DFT results

CH2CCH2 on the (111) surface of molybdenum by rev-vdW-DF2 => minimum bond length from adsorbed-species carbon to surface molybdenum 2.23 Å, longest C–H bond in the adsorbed species 1.11 Å, largest C-C bond length inside the adsorbate 1.48 Å